Computed values

crystal & space group & theory & remark & result \\
\hline
Pb3NBi & Pm-3m & WC & doubtful & DOS within ~0.2 eV of EF 0.480 states/eV per atom \\
Al5Pt3Co2 & Cmmm & rev-vdW-DF2 & - & DOS within ~0.2 eV of EF 0.523 states/eV per atom; spin polarisation in the vicinity of the Fermi level -13.29 %; maximum local spin moment 0.580 μB \\